Computed values

[LAK on r²SCAN geometries] amorphous In-Ga-Zn-O (In:Ga:Zn = 1:3:2), O atom (bonded to 1 In and 2 Ga; 2.62 Å from the defect) at interstitial H (charge -1; as H on metal; nearest metals In at 1.8 Å, In at 2.3 Å, Ga at 2.4 Å, Ga at 2.7 Å and Ga at 3.1 Å) (remark: such values missed their lab check; a learned potential made the glass; usually not the lowest form at this charge; includes a lasting rearrangement of the glass): ¹⁷O NMR quadrupolar coupling parameter C_Q = -5.53 MHz
[r2SCAN] amorphous In-Zn oxide (In:Zn = 1:2), O atom (bonded to 2 In and 2 Zn at 2.04 to 2.28 Å), defect-free, quenched sample 5 (remark: such values missed their lab check; a learned potential made the glass): ¹⁷O NMR quadrupolar coupling parameter C_Q = -2.79 MHz, η (EFG) = 0.64
[r2SCAN] amorphous In-Ga oxide (In:Ga = 1:5), O atom (bonded to 3 Ga; 3.80 Å from the defect) at an O vacancy with two H 3.9 and 4.1 Å away (charge 0; as two H on metals; the missing O was bonded to 3 Ga; the metals nearest to the vacant site are Ga at 2.1 Å, Ga at 2.1 Å, Ga at 2.8 Å, Ga at 2.9 Å and Ga at 2.9 Å) (remark: such values missed their lab check; a learned potential made the glass; includes a lasting rearrangement of the glass): ¹⁷O NMR quadrupolar coupling parameter C_Q = 5.97 MHz, η (EFG) = 0.55
[r2SCAN] amorphous oxide of Ga and Zn in the atomic ratio 5:1, O atom (bonded to 2 Ga and 1 Zn at 1.81 to 1.95 Å), pristine, quenched model 7 (remark: such values missed their lab check; a learned potential made the glass): ¹⁷O NMR quadrupolar coupling parameter C_Q = 6.32 MHz, η (EFG) = 0.80
[HSE06 on r²SCAN geometries] amorphous oxide of Ga and Zn in the atomic ratio 2:1, O atom (bonded to 3 Ga; 3.51 Å from the defect) at an O vacancy (charge +2; the missing O was bonded to 3 Ga; nearest metals Ga at 1.9 Å, Ga at 1.9 Å, Ga at 2.1 Å, Ga at 3.2 Å and Zn at 3.5 Å) (remark: such values missed their lab check; a learned potential made the glass; includes a lasting rearrangement of the glass; the sign means little, as η is near 1): ¹⁷O NMR quadrupolar coupling parameter C_Q = -5.05 MHz
[HSE06 on r²SCAN geometries] amorphous oxide of In and Ga in the atomic ratio 1:1, O atom (bonded to 3 Ga at 1.84 to 1.90 Å), pristine, quenched model 5 (remark: such values missed their lab check; a learned potential made the glass): ¹⁷O NMR quadrupolar coupling parameter C_Q = 5.83 MHz
[r2SCAN] amorphous oxide of Ga and Zn in the atomic ratio 1:2, O atom (bonded to 4 Zn; 3.11 Å from the defect) at an O vacancy (charge +2; the missing O was bonded to 2 Ga and 2 Zn; nearest metals Zn at 2.1 Å, Ga at 2.2 Å, Ga at 2.5 Å, Zn at 2.6 Å and Zn at 3.1 Å) (remark: such values missed their lab check; a learned potential made the glass; includes a lasting rearrangement of the glass): ¹⁷O NMR quadrupolar coupling parameter C_Q = 1.93 MHz, η (EFG) = 0.32
[r2SCAN] amorphous In-Ga-Zn-O (In:Ga:Zn = 1:2:1), O atom (bonded to 1 In and 2 Ga; 3.17 Å from the defect) at interstitial H (charge -1; as a hydroxyl; nearest metals Zn at 2.2 Å, Ga at 2.2 Å, In at 2.7 Å, Zn at 2.8 Å and Ga at 3.1 Å) (remark: such values missed their lab check; a learned potential made the glass; metals trap two of the electrons, and in HSE06 such forms are almost never as stable as charge +1): ¹⁷O NMR quadrupolar coupling parameter C_Q = 5.91 MHz, η (EFG) = 0.41
[LAK on r²SCAN geometries] amorphous oxide of In and Zn in the atomic ratio 2:1, O atom (bonded to 3 In; 3.07 Å from the defect) at an O vacancy (charge +2; the missing O was bonded to 3 In and 1 Zn; nearest metals Zn at 2.1 Å, In at 2.4 Å, In at 2.5 Å, In at 3.0 Å and Zn at 3.7 Å) (remark: such values missed their lab check; a learned potential made the glass; includes a lasting rearrangement of the glass): ¹⁷O NMR quadrupolar coupling parameter C_Q = 3.62 MHz
[HSE06 on r²SCAN geometries] amorphous In-Ga-Zn-O (In:Ga:Zn = 2:3:1), O atom (bonded to 3 In and 1 Zn; 3.01 Å from the defect) at interstitial H (charge -1; as a hydroxyl; nearest metals Zn at 2.4 Å, In at 2.5 Å, In at 2.5 Å, Ga at 2.7 Å and Ga at 2.7 Å) (remark: such values missed their lab check; a learned potential made the glass; metals trap two of the electrons, and in HSE06 such forms are almost never as stable as charge +1): ¹⁷O NMR quadrupolar coupling parameter C_Q = -3.62 MHz
[LAK on r²SCAN geometries] amorphous oxide of Ga and Zn in the atomic ratio 1:5, O atom (bonded to 4 Zn; 2.94 Å from the defect) at an O vacancy holding one H (charge +1; as H on metal; the missing O was bonded to 5 Zn; nearest metals Zn at 1.9 Å, Zn at 2.3 Å, Zn at 2.3 Å, Zn at 2.4 Å and Zn at 2.7 Å) (remark: such values missed their lab check; a learned potential made the glass): ¹⁷O NMR quadrupolar coupling parameter C_Q = -0.55 MHz
[LAK on r²SCAN geometries] amorphous oxide of In and Zn in the atomic ratio 5:1, O atom (bonded to 2 In and 1 Zn; 3.56 Å from the defect) at interstitial H (charge -1; as a hydroxyl; nearest metals Zn at 2.2 Å, In at 2.4 Å, In at 2.5 Å, In at 2.7 Å and In at 3.1 Å) (remark: such values missed their lab check; a learned potential made the glass; the structure isn't a minimum in HSE06; it may ionize in a larger cell; metals trap two of the electrons, and in HSE06 such forms are almost never as stable as charge +1; includes a lasting rearrangement of the glass): ¹⁷O NMR quadrupolar coupling parameter C_Q = 5.07 MHz
[r2SCAN] amorphous In-Zn oxide (In:Zn = 1:3), O atom (bonded to 3 Zn; to 4 Zn without the defect; 2.90 Å from the defect) at an O vacancy with one H 3.4 Å away (charge -1; as H on metal; the missing O was bonded to 4 Zn; the metals nearest to the vacant site are In at 1.8 Å, Zn at 1.9 Å, Zn at 1.9 Å, Zn at 2.7 Å and Zn at 3.1 Å) (remark: such values missed their lab check; a learned potential made the glass; it may ionize in a larger cell; metals trap two of the electrons, and in HSE06 such forms are almost never as stable as charge +1): ¹⁷O NMR quadrupolar coupling parameter C_Q = 4.27 MHz, η (EFG) = 0.41
[r2SCAN] amorphous In-Ga-Zn-O (In:Ga:Zn = 2:1:3), O atom (bonded to 1 In and 2 Zn; to 2 In and 2 Zn without the defect; 2.39 Å from the defect) at an O vacancy holding two H (charge +2; as one H on metal and a hydroxyl; the missing O was bonded to 4 In; nearest metals In at 2.2 Å, In at 2.2 Å, In at 2.5 Å, Zn at 3.0 Å and In at 3.1 Å) (remark: such values missed their lab check; a learned potential made the glass; includes a lasting rearrangement of the glass): ¹⁷O NMR quadrupolar coupling parameter C_Q = 4.32 MHz, η (EFG) = 0.69
[HSE06 on r²SCAN geometries] amorphous In-Ga oxide (In:Ga = 2:1), O atom (bonded to 2 In and 1 Ga; 2.66 Å from the defect) at interstitial H (charge -1; as H on metal; nearest metals Ga at 1.6 Å, In at 2.5 Å, In at 2.8 Å, In at 3.0 Å and Ga at 3.2 Å) (remark: such values missed their lab check; a learned potential made the glass; usually not the lowest form at this charge): ¹⁷O NMR quadrupolar coupling parameter C_Q = 6.30 MHz
[r2SCAN] amorphous In-Ga-Zn oxide (In:Ga:Zn = 1:3:6), O atom (neighbours Ga at 1.81 Å (which has 4 O), Zn at 1.89 Å (4 O), Zn at 1.93 Å (3 O); 3.2 Å from the defect) at an O vacancy holding one H (charge -1; as H on metal; the missing O was bonded to 1 Ga and 3 Zn; nearest metals Zn at 1.7 Å, Ga at 1.8 Å, Zn at 2.1 Å, Zn at 2.1 Å and Ga at 3.4 Å) (remark: such values missed their lab check; a learned potential made the glass; it may ionize in a larger cell; metals trap two of the electrons, and in HSE06 such forms are almost never as stable as charge +1): ¹⁷O NMR quadrupolar coupling parameter C_Q = 5.12 MHz, η (EFG) = 0.75
[LAK on r²SCAN geometries] amorphous In-Ga-Zn oxide (In:Ga:Zn = 3:2:1), O atom (bonded to 2 In and 1 Ga; to 3 In and 1 Ga without the defect; 2.51 Å from the defect) at an O vacancy holding one H (charge -1; as H on metal; the missing O was bonded to 1 In, 1 Ga and 1 Zn; nearest metals In at 1.9 Å, Ga at 2.0 Å, Zn at 2.4 Å, In at 2.5 Å and Ga at 3.0 Å) (remark: such values missed their lab check; a learned potential made the glass; it may ionize in a larger cell; metals trap two of the electrons, and in HSE06 such forms are almost never as stable as charge +1; includes a lasting rearrangement of the glass): ¹⁷O NMR quadrupolar coupling parameter C_Q = 2.51 MHz
[HSE06 on r²SCAN geometries] amorphous Ga-Zn oxide (Ga:Zn = 1:1), O atom (bonded to 1 Ga and 2 Zn; 3.33 Å from the defect) at an O vacancy holding one H (charge +1; as H on metal; the missing O was bonded to 1 Ga and 3 Zn; nearest metals Zn at 1.9 Å, Zn at 1.9 Å, Ga at 2.0 Å, Zn at 2.4 Å and Zn at 3.7 Å) (remark: such values missed their lab check; a learned potential made the glass): ¹⁷O NMR quadrupolar coupling parameter C_Q = 5.51 MHz
[LAK on r²SCAN geometries] amorphous oxide of In and Ga in the atomic ratio 1:2, O atom (bonded to 2 In and 1 Ga; 2.88 Å from the defect) at an O vacancy holding one H (charge +1; as H on metal; the missing O was bonded to 1 In and 2 Ga; nearest metals Ga at 1.9 Å, In at 2.2 Å, Ga at 2.3 Å, Ga at 3.1 Å and Ga at 3.7 Å) (remark: such values missed their lab check; a learned potential made the glass): ¹⁷O NMR quadrupolar coupling parameter C_Q = 5.64 MHz
[HSE06 on r²SCAN geometries] amorphous In-Ga-Zn oxide (In:Ga:Zn = 1:1:2), O atom (bonded to 1 In and 2 Ga at 1.87 to 2.11 Å), defect-free, quenched sample 7 (remark: such values missed their lab check; a learned potential made the glass): ¹⁷O NMR quadrupolar coupling parameter C_Q = 6.60 MHz
[r2SCAN] amorphous In-Ga-Zn oxide (In:Ga:Zn = 1:1:4), O atom (bonded to 4 Zn; 2.76 Å from the defect) at an O vacancy holding two H (charge 0; as two H on metals; the missing O was bonded to 1 In, 1 Ga and 2 Zn; nearest metals Ga at 1.8 Å, Zn at 2.1 Å, In at 2.4 Å, Zn at 2.6 Å and Ga at 3.3 Å) (remark: such values missed their lab check; a learned potential made the glass): ¹⁷O NMR quadrupolar coupling parameter C_Q = 1.37 MHz, η (EFG) = 0.15
[LAK on r²SCAN geometries] amorphous InGaZnO4 of low density (5.24 g/cm³), O atom (bonded to 2 Ga and 1 Zn; 3.34 Å from the defect) at an O vacancy holding one H (charge -1; as H on metal; the missing O was bonded to 2 In and 1 Zn; nearest metals In at 1.5 Å, In at 1.8 Å, Zn at 2.1 Å, Ga at 3.3 Å and Zn at 3.5 Å) (remark: such values missed their lab check; a learned potential made the glass; it may ionize in a larger cell; metals trap two of the electrons, and in HSE06 such forms are almost never as stable as charge +1): ¹⁷O NMR quadrupolar coupling parameter C_Q = 4.55 MHz
[LAK on r²SCAN geometries] amorphous In-Ga-Zn-O (In:Ga:Zn = 10:1:1), O atom (bonded to 4 In; 2.99 Å from the defect) at an O vacancy holding one H (charge +1; as H on metal; the missing O was bonded to 4 In; nearest metals In at 2.1 Å, In at 2.1 Å, In at 2.5 Å, In at 2.9 Å and Zn at 3.7 Å) (remark: such values missed their lab check; a learned potential made the glass): ¹⁷O NMR quadrupolar coupling parameter C_Q = -1.97 MHz
[r2SCAN] amorphous In-Ga-Zn oxide (In:Ga:Zn = 4:1:1), O atom (bonded to 1 In, 1 Ga and 1 Zn at 1.83 to 2.09 Å), defect-free, quenched sample 7 (remark: such values missed their lab check; a learned potential made the glass): ¹⁷O NMR quadrupolar coupling parameter C_Q = 4.62 MHz, η (EFG) = 0.62
[r2SCAN] amorphous Ga2O3, O atom (bonded to 3 Ga; 2.80 Å from the defect) at interstitial H (charge +1; as a hydroxyl; nearest metals Ga at 2.5 Å, Ga at 2.5 Å, Ga at 2.8 Å, Ga at 2.9 Å and Ga at 3.2 Å) (remark: such values missed their lab check; a learned potential made the glass; includes a lasting rearrangement of the glass): ¹⁷O NMR quadrupolar coupling parameter C_Q = -3.89 MHz, η (EFG) = 0.83
[LAK on r²SCAN geometries] amorphous In-Ga-Zn oxide (In:Ga:Zn = 1:4:1), O atom (bonded to 3 Ga; 3.58 Å from the defect) at interstitial H (charge +1; as a hydroxyl; nearest metals Ga at 2.4 Å, Ga at 2.4 Å, Ga at 2.7 Å, In at 3.1 Å and Ga at 3.1 Å) (remark: such values missed their lab check; a learned potential made the glass): ¹⁷O NMR quadrupolar coupling parameter C_Q = 5.73 MHz
[LAK on r²SCAN geometries] amorphous oxide of In and Zn in the atomic ratio 1:1, O atom (bonded to 1 In and 3 Zn; 3.39 Å from the defect) at interstitial H (charge +1; as a hydroxyl; nearest metals In at 2.6 Å, Zn at 2.6 Å, In at 2.6 Å, In at 2.7 Å and In at 3.2 Å) (remark: such values missed their lab check; a learned potential made the glass; the sign means little, as η is near 1): ¹⁷O NMR quadrupolar coupling parameter C_Q = -2.24 MHz
[HSE06 on r²SCAN geometries] amorphous In-Ga-Zn-O (In:Ga:Zn = 2:1:2), O atom (bonded to 1 In, 1 Ga and 2 Zn; 3.52 Å from the defect) at interstitial H (charge -1; as a hydroxyl; nearest metals In at 2.6 Å, In at 2.6 Å, Zn at 2.8 Å, In at 2.9 Å and Zn at 3.1 Å) (remark: such values missed their lab check; a learned potential made the glass; it may ionize in a larger cell; metals trap two of the electrons, and in HSE06 such forms are almost never as stable as charge +1): ¹⁷O NMR quadrupolar coupling parameter C_Q = -3.50 MHz
[r2SCAN] amorphous In-Ga-Zn oxide (In:Ga:Zn = 3:1:1), O atom (bonded to 4 In; 2.68 Å from the defect) at an O vacancy with one H 3.9 Å away (charge +1; as H on metal; the missing O was bonded to 1 In and 3 Zn; the metals nearest to the vacant site are Zn at 2.0 Å, Zn at 2.1 Å, Zn at 2.4 Å, In at 2.5 Å and In at 3.0 Å) (remark: such values missed their lab check; a learned potential made the glass): ¹⁷O NMR quadrupolar coupling parameter C_Q = -2.30 MHz, η (EFG) = 0.35
[LAK on r²SCAN geometries] amorphous In-Ga-Zn-O (In:Ga:Zn = 3:1:2), O atom (bonded to 2 In and 2 Zn; 3.29 Å from the defect) at an O vacancy holding one H (charge -1; as H on metal; the missing O was bonded to 3 In and 1 Ga; nearest metals In at 2.0 Å, Ga at 2.1 Å, In at 2.2 Å, In at 2.2 Å and Zn at 3.3 Å) (remark: such values missed their lab check; a learned potential made the glass; it may ionize in a larger cell; metals trap two of the electrons, and in HSE06 such forms are almost never as stable as charge +1): ¹⁷O NMR quadrupolar coupling parameter C_Q = 2.35 MHz
[r2SCAN] amorphous In-Ga-Zn-O (In:Ga:Zn = 5:1:6), O atom (bonded to 2 In, 1 Ga and 1 Zn at 1.82 to 2.25 Å), pristine, quenched model 6 (remark: such values missed their lab check; a learned potential made the glass): ¹⁷O NMR quadrupolar coupling parameter C_Q = 3.49 MHz, η (EFG) = 0.75